Relaxed structures from a DFT study of an O vacancy near the interface of amorphous Al2O3 on β-Ga2O3(-201)

They can include metastable forms and reference structures, such as a clean host or a free molecule. Learned potentials proposed many of the starting structures, and made any amorphous part.

A periodic cell (Al96Ga120O323, charge +2), relaxed in HSE06:
539
Lattice="10.9108 10.5813 0 -10.2616 10.5813 0 0 0 25.3893" pbc="T T T"
Al 0.462 9.928 0.025
Al 0.783 20.529 0.028
Ga -4.627 8.686 0.102
Ga 5.968 8.696 0.112
Ga 3.677 6.676 0.219
Ga 3.99 17.237 0.219
Ga -0.709 2.27 0.345
Ga 1.707 4.254 0.391
Ga -2.43 10.728 0.427
Ga 8.163 10.739 0.431
Ga -0.391 12.827 0.371
Ga 2.002 14.818 0.446
O 3.39 4.865 0.796
O -5.146 6.946 0.755
O 5.446 6.955 0.769
O 3.691 15.436 0.81
O 1.012 2.68 1.025
O 0.42 5.528 1.039
O -2.991 9.079 1.01
O 7.609 9.081 1.013
O -5.821 9.969 1.088
O 4.755 9.957 1.099
O 1.301 13.252 1.079
O 0.718 16.101 1.069
O -2.187 6.138 1.156
O -0.674 11.048 1.173
O 9.922 11.062 1.172
O 4.199 12.491 1.236
O -4.063 14.606 1.184
O 6.529 14.601 1.154
O -1.876 16.719 1.175
O 2.604 7.699 1.282
O -0.104 8.497 1.309
O -8.737 10.436 1.315
O 1.839 10.428 1.315
O -3.605 12.024 1.273
O 6.972 12.021 1.255
O -6.385 12.489 1.264
O 2.934 18.28 1.286
O 0.225 19.083 1.315
O -1.764 3.393 1.414
O -1.479 13.964 1.403
Ga -4.142 5.892 2.004
Ga -3.819 16.484 2.021
Ga 4.658 14.346 2.08
Ga -5.932 14.36 2.093
Ga 1.036 7.19 2.242
Ga -1.901 8.03 2.175
Ga -7.379 9.283 2.169
Ga 3.21 9.281 2.164
Ga -8.191 12.199 2.225
Ga 2.395 12.185 2.234
Ga 1.361 17.778 2.248
Ga -1.575 18.618 2.188
Ga -5.201 11.387 2.445
Ga 5.386 11.379 2.412
Ga -1.215 4.954 2.477
Ga -2.997 13.489 2.521
Ga 7.592 13.488 2.473
Ga -0.894 15.534 2.482
Ga 0.254 10.11 2.628
Ga 0.582 20.7 2.627
O 4.928 5.327 3.119
O -3.477 7.369 3.129
O 7.11 7.374 3.142
O 3.076 13.802 3.146
O 5.253 15.902 3.103
O 2.754 3.227 3.152
O -0.693 6.717 3.256
O -6.946 10.966 3.305
O 3.635 10.971 3.296
O 5.825 13.11 3.327
O -0.369 17.301 3.263
O -2.924 4.642 3.355
O 2.072 6.038 3.428
O -6.297 8.19 3.41
O 4.284 8.192 3.417
O 1.479 8.835 3.41
O -1.34 9.456 3.44
O 9.251 9.463 3.441
O -4.758 13.111 3.355
O -2.594 15.22 3.378
O 2.395 16.617 3.425
O 1.811 19.422 3.409
O 0.62 1.097 3.465
O -4.129 10.257 3.51
O 6.453 10.26 3.501
O 0.941 11.663 3.478
O -0.064 3.935 3.56
O -1.935 12.347 3.614
O 8.646 12.354 3.595
O 0.253 14.509 3.563
Ga 3.778 6.506 3.965
Ga -4.6 8.537 4.012
Ga 5.981 8.544 4.013
Ga 4.106 17.081 3.95
Ga -0.583 2.275 4.144
Ga 1.653 4.369 4.069
Ga 1.976 14.945 4.064
Ga -2.469 10.683 4.168
Ga 8.113 10.692 4.151
Ga -0.252 12.848 4.162
Ga -0.823 6.878 5.132
Ga -0.494 17.453 5.137
Ga -3.017 4.761 5.206
Ga -7.056 11.095 5.163
Ga 3.526 11.094 5.157
Ga -4.874 13.224 5.218
Ga 5.712 13.22 5.188
Ga -2.69 15.343 5.229
Ga 1.385 8.951 5.252
Ga 1.72 19.527 5.251
O -1.313 5.202 5.721
O 0.856 7.276 5.742
O -7.506 9.425 5.75
O 3.072 9.426 5.749
O -5.357 11.534 5.726
O 5.228 11.532 5.708
O 7.407 13.656 5.744
O -0.985 15.781 5.734
O 1.187 17.852 5.738
O -3.178 13.658 5.768
O 1.506 4.482 5.936
O 3.676 6.599 5.872
O -4.711 8.703 5.897
O 5.873 8.697 5.896
O 4.562 14.411 5.943
O 1.828 15.061 5.93
O 4.005 17.18 5.858
O -0.702 2.383 5.994
O -4.161 5.953 5.952
O -1.964 8.05 5.96
O 0.215 10.16 5.999
O -2.569 10.836 6.009
O 8.022 10.828 5.993
O -8.181 12.286 5.98
O 2.395 12.284 5.973
O -0.384 12.967 6.009
O -6.023 14.415 5.969
O -3.84 16.529 5.972
O -1.638 18.621 5.959
O 0.55 20.735 5.991
Ga -6.475 8.347 6.941
Ga 4.105 8.344 6.942
Ga 5.185 15.958 6.932
Ga 0.515 1.128 6.983
Ga 2.688 3.248 6.983
Ga -0.288 4.14 6.984
Ga 4.86 5.378 6.961
Ga 1.906 6.229 6.96
Ga -3.524 7.485 6.955
Ga 7.063 7.482 6.963
Ga -1.347 9.585 6.995
Ga 9.244 9.578 6.981
Ga -4.322 10.482 6.986
Ga 6.265 10.474 6.967
Ga 0.835 11.713 6.991
Ga -2.15 12.607 7.034
Ga 8.441 12.601 7.007
Ga 3.013 13.829 6.964
Ga 0.034 14.72 6.996
Ga 2.234 16.808 6.955
O 2.861 18.36 7.947
O 0.928 2.899 7.995
O -1.85 3.571 7.999
O 3.109 5.024 8.001
O 0.35 5.661 7.999
O -5.298 7.125 7.973
O 5.282 7.119 7.986
O 2.528 7.78 7.953
O -3.122 9.231 8.003
O 7.467 9.219 7.988
O -5.863 9.891 7.984
O 4.721 9.888 7.965
O -0.943 11.361 8.023
O 9.651 11.351 7.999
O -3.712 12.026 8.026
O 6.877 12.021 7.988
O 1.25 13.483 7.996
O -1.526 14.153 8.031
O 3.441 15.603 7.98
O 0.681 16.239 8.002
O -2.497 6.426 8.223
O -0.315 8.526 8.239
O -8.709 10.643 8.227
O 1.869 10.645 8.228
O -6.53 12.773 8.233
O 4.052 12.769 8.204
O -4.364 14.898 8.243
O 6.223 14.899 8.207
O -2.172 16.997 8.234
O 0.016 19.096 8.226
Ga 3.574 11.082 8.745
Ga -3.004 4.758 8.786
Ga -0.803 6.846 8.79
Ga 1.388 8.959 8.771
Ga -7.013 11.085 8.768
Ga -4.852 13.226 8.819
Ga 5.736 13.222 8.766
Ga -2.68 15.339 8.826
Ga -0.476 17.422 8.796
Ga 1.716 19.536 8.763
Ga -5.392 7.246 9.835
Ga 7.366 9.333 9.848
Ga 1.129 13.626 9.85
Ga 3.325 15.728 9.847
Ga 0.811 3.027 9.851
Ga 2.995 5.14 9.869
Ga 5.187 7.229 9.852
Ga -3.222 9.364 9.861
Ga -1.052 11.492 9.877
Ga 9.543 11.466 9.851
O 0.323 1.344 10.407
O 2.502 3.461 10.424
O -3.711 7.688 10.434
O 6.874 7.663 10.436
O -1.541 9.815 10.446
O 9.053 9.787 10.413
O 0.643 11.945 10.422
O 2.83 14.049 10.4
O 5.015 16.165 10.428
O 4.681 5.57 10.458
O -0.348 4.219 10.629
O -6.545 8.434 10.63
O 4.022 8.412 10.628
O 1.271 9.08 10.637
O 6.208 10.542 10.602
O -7.111 11.213 10.638
O 3.47 11.196 10.608
O 8.385 12.666 10.619
O 5.64 13.335 10.633
O 2.175 16.921 10.648
O 1.598 19.66 10.627
O -3.096 4.88 10.658
O 1.844 6.323 10.689
O -0.903 6.982 10.663
O -4.358 10.563 10.678
O -2.192 12.676 10.71
O -4.947 13.343 10.694
O -0.021 14.816 10.656
O -2.783 15.45 10.705
O -0.591 17.547 10.67
Ga -1.904 3.629 11.625
Ga -5.931 9.977 11.634
Ga 4.663 9.962 11.605
Ga -8.899 10.849 11.621
Ga 1.704 10.845 11.609
Ga 6.826 12.082 11.615
Ga 3.896 12.978 11.627
Ga 2.8 18.449 11.638
Ga 0.272 5.745 11.675
Ga -2.675 6.62 11.693
Ga 2.472 7.861 11.669
Ga -0.481 8.733 11.669
Ga -3.761 12.11 11.698
Ga -6.721 12.987 11.683
Ga -1.572 14.25 11.684
Ga -4.561 15.098 11.746
Ga 6.046 15.097 11.687
Ga 0.609 16.355 11.676
Ga -2.369 17.194 11.736
Ga -0.172 19.302 11.66
O 0.134 10.298 12.632
O -8.268 12.375 12.649
O 2.356 12.372 12.606
O 4.475 14.532 12.643
O 0.454 20.852 12.624
O -1.453 5.399 12.748
O -4.241 6.057 12.695
O -2.043 8.166 12.675
O -7.709 9.601 12.66
O 2.892 9.6 12.663
O 5.083 11.736 12.689
O 7.271 13.859 12.705
O -6.139 14.535 12.697
O -3.941 16.637 12.727
O -1.725 18.736 12.678
O -0.868 2.565 12.825
O 0.683 7.55 12.801
O 5.688 8.899 12.838
O 7.855 11.007 12.821
O -5.517 11.758 12.767
O -3.331 13.854 12.819
O 1.665 15.292 12.839
O -1.164 15.963 12.826
O 1.002 18.098 12.766
O 1.288 4.675 12.885
O -4.892 8.922 12.87
O -0.507 13.213 12.872
O 3.803 17.437 12.941
O 3.458 6.846 12.983
O -2.729 11.061 12.953
Ga -1 11.522 13.35
Ga 9.547 11.467 13.336
Ga 1.225 13.598 13.303
Ga 0.822 2.983 13.393
Ga -5.407 7.262 13.433
Ga 7.373 9.341 13.409
Ga -3.198 9.353 13.397
Ga 3.336 15.736 13.445
Ga 2.957 5.151 13.479
Ga 5.164 7.266 13.479
Al -7.842 9.714 14.421
Al 2.828 9.721 14.425
Al -1.424 5.441 14.547
Al 5.038 11.766 14.484
Al 7.233 13.914 14.493
Al 0.548 7.67 14.605
Al -5.658 11.774 14.553
Al -3.384 13.919 14.608
Al -1.148 16.03 14.649
Al 0.837 18.199 14.568
O -6.183 10.112 14.949
O 4.476 10.142 14.934
O -2.041 3.848 15.047
O 6.656 12.304 14.967
O 0.161 6.004 15.121
O 1.701 10.866 15.133
O 0.499 16.53 15.108
O 2.432 18.8 15.136
O 0.71 2.9 15.222
O 2.135 8.271 15.178
O -8.999 10.807 15.156
O 9.397 11.545 15.174
O -0.946 11.721 15.175
O -3.999 12.307 15.161
O 1.272 13.563 15.151
O -1.714 14.37 15.233
O 6.012 15.051 15.179
O 2.862 5.053 15.294
O -2.584 6.612 15.255
O -5.254 7.299 15.302
O 5.324 7.368 15.329
O -3.315 9.402 15.278
O 7.265 9.465 15.253
O 3.94 12.885 15.341
O -4.587 15.073 15.287
O 3.263 15.652 15.257
O -0.632 8.808 15.444
O -6.775 12.87 15.409
O -2.282 17.167 15.406
O -0.309 19.318 15.38
Al -4.16 5.978 15.867
Al -8.465 12.276 16.043
Al 2.321 12.318 15.992
Al -0.3 13.347 16.018
Al -3.892 16.641 15.987
Al 3.997 3.891 16.14
Al 10.474 10.339 16.148
Al 0.051 10.452 16.078
Al 7.637 11.244 16.108
Al 4.423 14.475 16.092
Al -0.968 2.724 16.204
Al -5.152 8.917 16.191
Al 5.565 9.054 16.166
Al -3.31 10.991 16.169
Al -2.15 8.075 16.298
Al 8.437 8.32 16.438
Al 1.734 15.74 16.419
Al 1.304 5.174 16.453
Al 2.574 18.861 16.931
Al 2.316 8.348 16.991
O 0.077 1.366 17.117
O -4.797 10.567 17.066
O 5.982 10.713 17.053
O 0.527 12.054 17.098
O 8.286 12.832 17.057
O 0.273 14.744 17.143
O -0.179 4.188 17.172
O 8.714 10.197 17.23
O 1.455 6.822 17.343
O -3.82 8.079 17.328
O -6.725 8.942 17.258
O 3.942 9.064 17.26
O -2.03 10.833 17.304
O 1.803 17.336 17.349
O 2.503 4.145 17.439
O -3.654 5.246 17.367
O 6.745 8.117 17.357
O 1.039 9.556 17.414
O 3.004 14.74 17.399
O 2.986 11.642 17.547
O 1.294 20.007 17.456
O -7.732 11.548 17.567
O -3.539 15.981 17.586
O -1.309 7.175 17.677
O 5.432 14.113 17.667
O -5.32 14.191 17.716
O -0.956 17.803 17.694
Al -6.305 10.608 17.949
Al 4.447 10.72 17.92
Al 7.292 13.972 18.084
Al -9.281 10.976 18.304
Al 1.442 11.079 18.274
Al -2.071 16.601 18.345
Al -2.407 5.933 18.373
Al -3.673 14.408 18.636
Al 3.635 4.171 18.75
Al 0.29 7.419 18.703
Al 4.14 14.701 18.719
Al 0.635 18.015 18.696
Al 8.098 11.117 18.816
Al -0.409 4.099 18.91
Al -0.063 14.704 18.871
O -1.83 14.863 18.876
O -2.16 4.253 18.994
Al -2.534 11.192 18.95
O -3.683 12.564 19.01
Al -3.957 8.285 19.104
Al 6.601 8.29 19.127
O 6.938 12.498 19.168
O 0.394 16.334 19.544
O 3.956 5.645 19.629
O 0.073 5.751 19.552
O 2.045 7.986 19.581
O 2.401 18.483 19.625
O -3.112 6.823 19.72
O -5.681 8.374 19.677
O 4.893 8.351 19.727
O 7.521 9.647 19.716
O -3.07 9.656 19.721
O -5.929 11.033 19.665
O 4.692 11.037 19.665
O 4.487 16.153 19.653
O -2.77 17.424 19.739
O 0.418 2.871 19.857
O -0.329 8.62 19.897
O 1.443 10.807 19.94
O 9.46 11.26 19.872
O 0.752 13.491 19.853
O 0.013 19.162 19.933
O -9.119 10.739 19.967
O -1.18 11.323 19.983
O -6.843 13.528 20.014
O 3.788 13.531 19.992
Al 3.516 7.256 20.146
Al 3.92 17.766 20.088
Al -5.141 12.684 20.16
Al 5.531 12.661 20.283
O -4.44 14.54 20.304
Al 1.873 3.056 20.834
Al 1.192 9.159 20.817
Al -6.216 9.707 20.793
Al 4.418 9.74 20.803
Al 2.239 13.672 20.81
Al -0.092 1.261 20.916
Al -1.545 9.621 20.894
Al 9.035 9.61 20.877
Al 0.244 11.893 20.926
Al 1.524 19.671 20.865
O 6.11 14.311 20.974
Al 5.016 5.352 21.178
Al 0.292 5.809 21.305
Al 5.339 15.899 21.342
Al 0.624 16.406 21.296
Al -2.613 6.507 21.401
Al -2.283 17.099 21.41
O 1.642 4.656 21.651
O 2.903 9.423 21.737
O 1.97 15.257 21.663
O -1.373 5.238 21.837
O 4.065 6.846 21.798
O -6.488 6.907 21.768
O -7.698 9.429 21.769
O -1.051 15.82 21.832
O -1.948 8.044 21.924
O 0.009 10.246 21.922
O -4.762 12.239 21.887
O 1.867 12.429 21.948
O -1.631 18.626 21.94
O 0.309 20.819 21.923
O 1.531 1.811 21.962
O 6.377 6.221 22.032
O 0.896 7.309 21.974
O 5.705 12.061 21.973
O 1.204 17.906 22
O -4.193 6.264 22.071
O 5.532 9.319 22.088
O -5.063 9.396 22.068
O -1.118 2.208 22.236
O -2.452 10.569 22.328
O 8.126 10.555 22.325
O -0.78 12.808 22.264
O 4.325 4.314 22.526
Al -4.111 10.722 22.724
Al 5.47 7.64 22.82
Al -5.109 7.687 22.808
Al 6.468 10.658 22.752
Al 5.908 13.726 22.765
O 4.593 15.013 22.764
Al -1.72 3.731 22.904
Al -4.701 13.694 22.936
Al -1.388 14.329 22.919
Al 2.698 4.773 23.091
Al -1.005 11.236 23.231
Al 9.566 11.234 23.225
Al 2.949 15.347 23.17
O -3.415 3.699 23.493
Al 3.093 9.411 23.541
O -3.109 14.275 23.479
Al -7.496 9.421 23.558
Al 1.727 1.733 23.685
Al 0.986 7.358 23.708
Al -1.962 8.299 23.675
Al 2.043 12.309 23.674
Al 1.291 17.961 23.734
Al -1.648 18.887 23.687
O 6.903 7.95 23.979
O -3.679 7.995 23.968
O 2.134 3.425 24.1
O -7.211 11.127 24.095
O 3.36 11.115 24.084
O 2.355 13.999 24.146
O 2.235 6.126 24.161
O -0.717 7.041 24.224
O -6.317 8.186 24.169
O 4.255 8.158 24.171
O 1.52 8.942 24.246
O 2.517 16.731 24.206
O -0.406 17.636 24.246
O 1.841 19.541 24.26
O 0.229 1.038 24.356
O -0.838 4.149 24.4
O -1.177 9.733 24.401
O 9.406 9.738 24.407
O 0.551 11.609 24.36
O 5.576 12.996 24.404
O -0.551 14.754 24.418
O -4.408 10.537 24.469
O 6.174 10.494 24.498
O -5.014 13.002 24.497
O -2.011 12.258 24.686
O 8.578 12.258 24.681
Al 4.795 11.548 25.143
Al 7.125 13.452 25.145
Al -5.797 11.513 25.193
Al -3.423 13.436 25.232
Al -0.994 5.66 25.292
Al -0.685 16.258 25.308
